gas-phase silylation Ru(EtCp)2 + SiH4 → Ru(EtCp)(SiH3) + EtCpH, EtCpH: 1-ethylcyclopentadiene by ωB97M-V//ωB97X-D3(BJ) (remark: not checked against measurements) → H(TS) − ΣH(isolated starting reactants) at 298 K for step 2 of 2 on the singlet path 151.2 kJ mol⁻¹
the gas-phase ligand exchange Ir(EtCp)(cod) + Al(CH3)3 → Ir(CH3)(cod) + Al(EtCp)(CH3)2, cod: 1,5-cyclooctadiene by PBE0-D3(BJ)//ωB97X-D3(BJ) (remark: not checked against measurements) → H(TS) − ΣH(isolated starting reactants) at 298 K for step 1 of 2 on the singlet path 90.5 kJ mol⁻¹